In-Zn-O in the amorphous phase (In:Zn at. ratio 5:1), In atom (bonded to 5 O; 3.02 Å from the defect) at interstitial H (charge +1; as a hydroxyl; nearest metals Zn at 2.5 Å, Zn at 2.5 Å, In at 2.7 Å, In at 2.7 Å and In at 2.8 Å); LAK on r²SCAN geometries (remark: such values missed their lab check, which had only other elements; a learned potential made the glass); ¹¹⁵In NQCC (C_Q): -240 MHz
In-Zn-O in the amorphous phase (In:Zn at. ratio 1:3), In atom (bonded to 6 O; 3.99 Å from the defect) at an O vacancy holding two H (charge 0; as two H on metals; the missing O was bonded to 3 In and 1 Zn; nearest metals In at 1.7 Å, Zn at 2.3 Å, In at 2.4 Å, In at 2.7 Å and In at 3.6 Å); LAK on r²SCAN geometries (remark: such values missed their lab check, which had only other elements; a learned potential made the glass); ¹¹⁵In NQCC (C_Q): -171 MHz
a-InGaZnO (In:Ga:Zn = 3:1:1), In atom (bonded to 5 O and 1 H; to 6 O without the defect; 2.01 Å from the defect) at an O vacancy with one H 3.6 Å away (charge -1; as H on metal; the missing O was bonded to 2 In and 1 Zn; the metals nearest to the vacant site are In at 1.6 Å, In at 2.1 Å, In at 2.2 Å, Zn at 2.6 Å and Zn at 3.1 Å); HSE06 on r²SCAN geometries (remark: such values missed their lab check, which had only other elements; a learned potential made the glass; it may ionize in a larger cell; metals trap two of the electrons, and in HSE06 such forms are almost never as stable as charge +1); ¹¹⁵In NQCC (C_Q): -181 MHz
a-InGaZnO (In:Ga:Zn = 2:3:1), In atom (bonded to 5 O and 1 H; to 6 O without the defect; 2.07 Å from the defect) at an O vacancy holding one H (charge +1; as H on metal; the missing O was bonded to 1 In, 2 Ga and 1 Zn; nearest metals Ga at 1.8 Å, Zn at 2.2 Å, In at 2.4 Å, Ga at 3.1 Å and Zn at 3.5 Å); LAK on r²SCAN geometries (remark: such values missed their lab check, which had only other elements; a learned potential made the glass; includes a lasting rearrangement of the glass); ¹¹⁵In NQCC (C_Q): 212 MHz
amorphous In-Ga-Zn oxide (In:Ga:Zn = 10:1:1), In atom (bonded to 6 O; 3.59 Å from the defect) at an O vacancy holding two H (charge 0; as two H on metals; the missing O was bonded to 2 In and 1 Ga; nearest metals In at 1.8 Å, In at 2.1 Å, Ga at 2.9 Å, In at 3.2 Å and In at 3.5 Å); LAK on r²SCAN geometries (remark: such values missed their lab check, which had only other elements; a learned potential made the glass); ¹¹⁵In NQCC (C_Q): 148 MHz
a-InGaZnO (In:Ga:Zn = 2:1:3), In atom (bonded to 6 O at 2.08 to 2.33 Å), defect-free quenched configuration #5; HSE06 on r²SCAN geometries (remark: such values missed their lab check, which had only other elements; a learned potential made the glass); ¹¹⁵In NQCC (C_Q): 117 MHz
In-Ga-O in the amorphous phase (In:Ga at. ratio 2:1), In atom (bonded to 6 O; 3.15 Å from the defect) at interstitial H (charge +1; as a hydroxyl; nearest metals Ga at 2.6 Å, In at 2.7 Å, In at 2.8 Å, In at 2.8 Å and Ga at 3.1 Å); DFT-r2SCAN (remark: such values missed their lab check, which had only other elements; a learned potential made the glass); ¹¹⁵In NQCC (C_Q): 216 MHz; quadrupolar asymmetry parameter η_Q: 0.76
In-Ga-O in the amorphous phase (In:Ga at. ratio 1:1), In atom (bonded to 5 O; 3.53 Å from the defect) at interstitial H (charge -1; as H on metal; nearest metals Ga at 1.5 Å, In at 2.0 Å, In at 2.8 Å, Ga at 3.1 Å and In at 3.5 Å); HSE06 on r²SCAN geometries (remark: such values missed their lab check, which had only other elements; a learned potential made the glass; usually not the lowest form at this charge); ¹¹⁵In NQCC (C_Q): 328 MHz
In-Zn-O in the amorphous phase (In:Zn at. ratio 1:1), In atom (bonded to 6 O; 2.56 Å from the defect) at interstitial H (charge +1; as a hydroxyl; nearest metals In at 2.6 Å, In at 2.6 Å, In at 2.8 Å, Zn at 2.9 Å and Zn at 3.1 Å); DFT-r2SCAN (remark: such values missed their lab check, which had only other elements; a learned potential made the glass); ¹¹⁵In NQCC (C_Q): -235 MHz; quadrupolar asymmetry parameter η_Q: 0.25
In-Zn-O in the amorphous phase (In:Zn at. ratio 2:1), In atom (bonded to 5 O; to 6 O without the defect; 3.00 Å from the defect) at an O vacancy with one H 2.8 Å away (charge -1; as H on metal; the missing O was bonded to 3 In; the metals nearest to the vacant site are In at 1.4 Å, Zn at 2.0 Å, Zn at 2.4 Å, In at 2.5 Å and Zn at 3.2 Å); HSE06 on r²SCAN geometries (remark: such values missed their lab check, which had only other elements; a learned potential made the glass; the structure isn't a minimum in HSE06; it may ionize in a larger cell; metals trap two of the electrons, and in HSE06 such forms are almost never as stable as charge +1); ¹¹⁵In NQCC (C_Q): 225 MHz
a-InGaZnO (In:Ga:Zn = 1:4:1), In atom (with a share of the trapped electrons; neighbours O at 2.09, 2.14, 2.31 and 2.47 Å; nearest metal Ga at 2.91 Å; 2.96 Å from the defect) at interstitial H (charge -1; as a hydroxyl; nearest metals Ga at 2.4 Å, In at 2.4 Å, Ga at 2.5 Å, Zn at 2.6 Å and Ga at 2.7 Å); HSE06 on r²SCAN geometries (remark: such values missed their lab check, which had only other elements; a learned potential made the glass; metals trap two of the electrons, and in HSE06 such forms are almost never as stable as charge +1); ¹¹⁵In NQCC (C_Q): 245 MHz; quadrupolar asymmetry parameter η_Q: 0.41
In-Zn-O in the amorphous phase (In:Zn at. ratio 1:5), In atom (bonded to 6 O; 3.59 Å from the defect) at an O vacancy (charge 0; the missing O was bonded to 4 Zn; nearest metals Zn at 1.6 Å, Zn at 1.7 Å, Zn at 1.8 Å, Zn at 2.5 Å and In at 3.0 Å); DFT-r2SCAN (remark: such values missed their lab check, which had only other elements; a learned potential made the glass; it may ionize in a larger cell); ¹¹⁵In NQCC (C_Q): -106 MHz; quadrupolar asymmetry parameter η_Q: 0.88
a-InGaZnO (In:Ga:Zn = 2:1:2), In atom (bonded to 7 O; 3.26 Å from the defect) at interstitial H (charge -1; as a hydroxyl; nearest metals Zn at 2.4 Å, Zn at 2.5 Å, In at 2.7 Å, In at 2.9 Å and In at 3.0 Å); LAK on r²SCAN geometries (remark: such values missed their lab check, which had only other elements; a learned potential made the glass; it may ionize in a larger cell; metals trap two of the electrons, and in HSE06 such forms are almost never as stable as charge +1; includes a lasting rearrangement of the glass); ¹¹⁵In NQCC (C_Q): -128 MHz
a-InGaZnO (In:Ga:Zn = 1:1:4), In atom (neighbours O at 2.15, 2.19, 2.19, 2.24 and 2.38 Å; H at 1.85 Å; nearest metal Ga at 3.10 Å; 1.85 Å from the defect) at an O vacancy holding one H (charge -1; as H on metal; the missing O was bonded to 1 In and 2 Zn; nearest metals Zn at 1.6 Å, Zn at 1.8 Å, In at 1.8 Å, Zn at 2.8 Å and In at 2.9 Å); HSE06 on r²SCAN geometries (remark: such values missed their lab check, which had only other elements; a learned potential made the glass; metals trap two of the electrons, and in HSE06 such forms are almost never as stable as charge +1; the sign means little, as η is near 1); ¹¹⁵In NQCC (C_Q): 262 MHz; quadrupolar asymmetry parameter η_Q: 0.94
amorphous In-Ga-Zn oxide (In:Ga:Zn = 2:1:1), In atom (with a share of the trapped electrons; neighbours O at 2.19, 2.22, 2.23 and 2.27 Å; H at 2.06 Å; nearest metal In at 2.79 Å; 1.83 Å from the defect) at an O vacancy holding one H (charge -1; as H on metal; the missing O was bonded to 3 In and 1 Zn; nearest metals In at 1.8 Å, In at 2.1 Å, Zn at 2.2 Å, In at 2.3 Å and Ga at 3.2 Å); HSE06 on r²SCAN geometries (remark: such values missed their lab check, which had only other elements; a learned potential made the glass; it may ionize in a larger cell; metals trap two of the electrons, and in HSE06 such forms are almost never as stable as charge +1); ¹¹⁵In NQCC (C_Q): -280 MHz; quadrupolar asymmetry parameter η_Q: 0.42
amorphous In-Ga oxide (In:Ga = 1:2), In atom (bonded to 6 O; 3.04 Å from the defect) at an O vacancy with one H 2.7 Å away (charge -1; as H on metal; the missing O was bonded to 1 In and 2 Ga; the metals nearest to the vacant site are Ga at 0.8 Å, In at 2.3 Å, Ga at 2.8 Å, Ga at 3.2 Å and Ga at 3.5 Å); HSE06 on r²SCAN geometries (remark: such values missed their lab check, which had only other elements; a learned potential made the glass; metals trap two of the electrons, and in HSE06 such forms are almost never as stable as charge +1; the sign means little, as η is near 1); ¹¹⁵In NQCC (C_Q): -302 MHz
In₂O₃ in the amorphous phase, In atom (bonded to 6 O at 2.11 to 2.28 Å), defect-free quenched configuration #5; DFT-r2SCAN (remark: such values missed their lab check, which had only other elements; a learned potential made the glass); ¹¹⁵In NQCC (C_Q): -171 MHz; quadrupolar asymmetry parameter η_Q: 0.52
a-InGaZnO (In:Ga:Zn = 5:1:6), In atom (bonded to 5 O; 3.91 Å from the defect) at an O vacancy holding one H (charge -1; as H on metal; the missing O was bonded to 2 In and 2 Zn; nearest metals Zn at 2.0 Å, In at 2.0 Å, Zn at 2.2 Å, In at 2.4 Å and Zn at 3.1 Å); LAK on r²SCAN geometries (remark: such values missed their lab check, which had only other elements; a learned potential made the glass; it may ionize in a larger cell; metals trap two of the electrons, and in HSE06 such forms are almost never as stable as charge +1); ¹¹⁵In NQCC (C_Q): -121 MHz
In-Ga-O in the amorphous phase (In:Ga at. ratio 3:1), In atom (neighbours O at 2.07, 2.09, 2.27 and 2.31 Å; H at 1.80 Å; nearest metal In at 3.09 Å; 1.8 Å from the defect) at interstitial H (charge -1; as H on metal; nearest metals In at 1.8 Å, In at 2.0 Å, Ga at 2.9 Å, In at 3.1 Å and In at 3.3 Å); HSE06 on r²SCAN geometries (remark: such values missed their lab check, which had only other elements; a learned potential made the glass; usually not the lowest form at this charge); ¹¹⁵In NQCC (C_Q): -284 MHz; quadrupolar asymmetry parameter η_Q: 0.73
a-InGaZnO (In:Ga:Zn = 1:3:6), In atom (bonded to 5 O and 1 H; to 6 O without the defect; 1.94 Å from the defect) at an O vacancy holding one H (charge -1; as H on metal; the missing O was bonded to 3 In and 1 Zn; nearest metals In at 2.1 Å, Zn at 2.3 Å, In at 2.4 Å, In at 2.4 Å and In at 3.1 Å); DFT-r2SCAN (remark: such values missed their lab check, which had only other elements; a learned potential made the glass; it may ionize in a larger cell; metals trap two of the electrons, and in HSE06 such forms are almost never as stable as charge +1); ¹¹⁵In NQCC (C_Q): 242 MHz; quadrupolar asymmetry parameter η_Q: 0.42
amorphous In-Ga-Zn oxide (In:Ga:Zn = 3:2:1), In atom (bonded to 6 O; 2.56 Å from the defect) at interstitial H (charge -1; as a hydroxyl; nearest metals Ga at 2.3 Å, In at 2.3 Å, In at 2.6 Å, In at 2.9 Å and Ga at 2.9 Å); DFT-r2SCAN (remark: such values missed their lab check, which had only other elements; a learned potential made the glass; it may ionize in a larger cell; metals trap two of the electrons, and in HSE06 such forms are almost never as stable as charge +1; the sign means little, as η is near 1); ¹¹⁵In NQCC (C_Q): -215 MHz; quadrupolar asymmetry parameter η_Q: 0.95
a-InGaZnO (In:Ga:Zn = 5:1:3), In atom (neighbours O at 2.12, 2.14, 2.18, 2.19, 2.44 and 2.59 Å; nearest metal Zn at 3.31 Å; 2.68 Å from the defect) at interstitial H (charge +1; as a hydroxyl; nearest metals In at 2.6 Å, In at 2.6 Å, In at 2.7 Å, In at 2.7 Å and In at 2.8 Å); HSE06 on r²SCAN geometries (remark: such values missed their lab check, which had only other elements; a learned potential made the glass); ¹¹⁵In NQCC (C_Q): -199 MHz; quadrupolar asymmetry parameter η_Q: 0.42
a-InGaZnO (In:Ga:Zn = 1:2:1), In atom (bonded to 5 O; to 6 O without the defect; 2.41 Å from the defect) at an O vacancy (charge 0; the missing O was bonded to 2 In and 1 Ga; nearest metals Zn at 1.5 Å, Ga at 1.8 Å, In at 2.2 Å, In at 2.4 Å and In at 3.7 Å); HSE06 on r²SCAN geometries (remark: such values missed their lab check, which had only other elements; a learned potential made the glass); ¹¹⁵In NQCC (C_Q): -59 MHz
a-InGaZnO (In:Ga:Zn = 4:1:1), In atom (bonded to 5 O; 3.82 Å from the defect) at an O vacancy holding one H (charge +1; as H on metal; the missing O was bonded to 4 In; nearest metals In at 2.1 Å, In at 2.2 Å, In at 2.3 Å, In at 2.8 Å and In at 3.8 Å); LAK on r²SCAN geometries (remark: such values missed their lab check, which had only other elements; a learned potential made the glass); ¹¹⁵In NQCC (C_Q): 265 MHz